First-principles data

TaSi (#62) was studied in SCAN, where its density of states within about 0.4 eV of the Fermi level equals 0.495 states/eV per atom.
Mo2Ni3Pt3 (#166) (1 + 1 superlattice) was studied in HSE06, where its density of states within about 0.4 eV of the Fermi level equals 0.455 states/eV per atom and its spin polarisation near the Fermi level equals 76.90 %.
LaYScGaC (#47) (3 + 3 superlattice) was studied in OFR2, where its density of states within about 0.4 eV of the Fermi level equals 0.507 states/eV per atom.
Ir4GaSn2Pb (#187) (1 + 1 superlattice) was studied in r2SCAN, where its density of states within about 0.4 eV of the Fermi level equals 0.439 states/eV per atom.
Within SCAN, CaF2-type PtAl2 is found to have a density of states within about 0.4 eV of the Fermi level of 0.373 states/eV per atom.
HfZrAl (#12) (2 + 2 superlattice) was studied in HSE06, where its density of states within about 0.4 eV of the Fermi level equals 0.603 states/eV per atom.
ZrPdPtSiGe (C222) (1 + 1 superlattice) was studied in r2SCAN, where its density of states within about 0.4 eV of the Fermi level equals 0.524 states/eV per atom.
Co2Cu3Pd3 (#47) (1 + 1 superlattice) was studied in r2SCAN, where its density of states within about 0.4 eV of the Fermi level equals 0.681 states/eV per atom, its spin polarisation near the Fermi level equals -59.77 % and its largest spin moment on one atom equals 2.232 μB.
CdHgSn2Se2 (Pmma) (2 + 2 superlattice) was studied in r2SCAN-L (remark: doubtful), where its density of states within about 0.4 eV of the Fermi level equals 0.163 states/eV per atom.
Within r2SCAN+SOC, HfLi2Au2Hg (#8) is found to have a density of states within about 0.4 eV of the Fermi level of 0.368 states/eV per atom.
Within HSE06, Rh2PtTi4 (R-3m) is found to have a density of states within about 0.4 eV of the Fermi level of 0.762 states/eV per atom.
MgAlY6C2 (#123) (2 + 2 superlattice) was studied in r2SCAN, where its density of states within about 0.4 eV of the Fermi level equals 0.609 states/eV per atom.
Within PBEsol, Hf2Ti2Fe3Ir (#99) (2 + 2 superlattice) (remark: doubtful) is found to have a density of states within about 0.4 eV of the Fermi level of 0.691 states/eV per atom.
Pd6SeS (C2/m) (2 + 2 superlattice) was studied in r2SCAN, where its density of states within about 0.4 eV of the Fermi level equals 0.504 states/eV per atom.
Within LAK, CrCoSi (#194) is found to have a density of states within about 0.4 eV of the Fermi level of 0.538 states/eV per atom, a spin polarisation near the Fermi level of 1.60 % and a largest spin moment on one atom of 2.464 μB.
Within r2SCAN, CoNiGa2 (#123) (2 + 2 superlattice) is found to have a density of states within about 0.4 eV of the Fermi level of 0.496 states/eV per atom.